Simulation summary

Q: What does DFT (r2SCAN) give for MnIr5Al6 (Cmmm)?
A: The net magnetization is 0.00 μ_B/atom.

Q: What does DFT (r2SCAN) give for ScMn6Si6 (P6/mmm)?
A: The net magnetization is 0.00 μ_B/atom.

Q: What does DFT (r2SCAN) give for VAl (Pmma)?
A: The net magnetization is 0.00 μ_B/atom.

Task: estimate the DFT (r2SCAN) result for TaNbMn4 (P-3m1).
Answer: net magnetization 0.00 μ_B/atom

Q: What does DFT (r2SCAN) give for CoRh4Pt (P4/mmm)?
A: The net magnetization is 0.63 μ_B/atom.

Task: estimate the r²SCAN+U result for KCeO2 (R-3m).
Answer: net magnetization 0.00 μ_B/atom

Task: estimate the DFT (r2SCAN) result for Cr2RhC (R-3m).
Answer: net magnetization 0.00 μ_B/atom

Task: estimate the DFT (r2SCAN) result for TiV3Ge2C2 (P3m1).
Answer: net magnetization 0.00 μ_B/atom

Q: What does DFT (r2SCAN) give for LuCoSn (Pnma)?
A: The net magnetization is 0.00 μ_B/atom.

Task: estimate the DFT (r2SCAN) result for Fe2ZnAl (Cmmm).
Answer: net magnetization 0.00 μ_B/atom

Task: estimate the DFT (r2SCAN) result for BaSrIrO4 (I4mm).
Answer: net magnetization 0.14 μ_B/atom

Task: estimate the DFT (r2SCAN) result for Ba3GaSn2O9 (P-3m1).
Answer: net magnetization 0.07 μ_B/atom

Task: estimate the r²SCAN+U result for RbPbMoF6 (Imma).
Answer: net magnetization 0.33 μ_B/atom

Q: What does DFT (r2SCAN) give for CrMnGaN (P-3m1)?
A: The net magnetization is 0.00 μ_B/atom.

Q: What does DFT (r2SCAN) give for K2CdNpO6 (Fm-3m)?
A: The net magnetization is 0.10 μ_B/atom.

Task: estimate the DFT (r2SCAN) result for EuSc2Se4 (Pnma).
Answer: net magnetization 0.00 μ_B/atom

Q: What does DFT (r2SCAN) give for VPd14Pt (P4/mmm)?
A: The net magnetization is 0.12 μ_B/atom.

Q: What does DFT (r2SCAN) give for GdPaRh2 (P21/m)?
A: The net magnetization is 0.00 μ_B/atom.

Q: What does DFT (r2SCAN) give for Ti5V8 (R-3m)?
A: The net magnetization is 0.29 μ_B/atom.

Q: What does r²SCAN+rVV10 give for Rb3Ce3HfS8 (R-3m)?
A: The net magnetization is 0.07 μ_B/atom.

Q: What does r²SCAN+U give for AgCuF4 (P21/c)?
A: The net magnetization is 0.00 μ_B/atom.

Q: What does r²SCAN+U+rVV10 give for Rb3MnCl7 (P4/mbm)?
A: The net magnetization is 0.27 μ_B/atom.

Q: What does r²SCAN+U+rVV10 give for CuMnI4 (I-4)?
A: The net magnetization is 0.67 μ_B/atom.

Task: estimate the DFT (r2SCAN) result for Sr2CaTaO6 (C2/m).
Answer: net magnetization 0.10 μ_B/atom